reaction Ru(acac)2(CO)2* → Ru(acac)2(CO)* + CO* on Ru(10-11), acac: acetylacetonate | harmonic transition-state theory on RPBE//rev-vdW-DF2 | log10 of the forward rate constant in s⁻¹ (200 °C): 12.2 | log10 of the forward rate constant in s⁻¹ (300 °C): 12.4 | log10 of the forward rate constant in s⁻¹ (400 °C): 12.6 | log10 of the backward rate constant in s⁻¹ (300 °C, per site at unit coverages): 3.5 | log10 of the reaction probability per collision from the gas (300 °C): -6.6
C–F bond cleavage in chemisorbed CF, leaving C and F adatoms on Rh(100) | harmonic transition-state theory on optB88-vdW//rev-vdW-DF2 (remark: the same calculation in rev-vdW-DF2 missed its lab check on barriers) | log10 of the forward rate constant in s⁻¹ (200 °C): 3.4 | log10 of the forward rate constant in s⁻¹ (300 °C): 5.2 | log10 of the forward rate constant in s⁻¹ (400 °C): 6.4 | log10 of the backward rate constant in s⁻¹ (300 °C, per site at unit coverages): 1.0
reaction Ir(MeCp)(cod)* → Ir(MeCp)* + cod* on Ir(111) precovered with 5.0 O per nm², 1.61 nm² cell, cod: 1,5-cyclooctadiene | harmonic transition-state theory on rev-vdW-DF2 (remark: this method missed its lab check on clean surfaces' barriers; the barrier may be too high, as the path starts above the reactants' lowest state; DFT didn't follow the whole path; may be too fast, as any rise to the separated fragments isn't counted) | log10 of the forward rate constant in s⁻¹ (200 °C): -9.5 | log10 of the forward rate constant in s⁻¹ (300 °C): -5.5 | log10 of the forward rate constant in s⁻¹ (400 °C): -2.7 | log10 of the reaction probability per collision from the gas (300 °C, if the layer doesn't block it): -10.8